In on As's site near the interface of HfO2 on In-terminated InAs(001), 5.0 Å into the InAs from interface 2, the lower cation-terminated (001) face of InAs against HfO2, at a site bonded to 4 In by hybrid DFT (HSE06) (remark: one site in one model; a metastable level; includes a wider rearrangement of the stack; its depth differs with its charge; this method missed its lab check; includes rebonding) → optical (vertical) defect level for charge +4 → +3, referenced to the valence band edge of InAs 0.55 eV, E(q = +3, geometry of q = +4) − E(q = +3, relaxed geometry) 0.47 eV, optical (vertical) defect level for charge +3 → +4, referenced to the valence band edge of InAs -0.39 eV, E(q = +4, geometry of q = +3) − E(q = +4, relaxed geometry) 0.47 eV, ΔQ (+4/+3) 7.6 amu^½ Å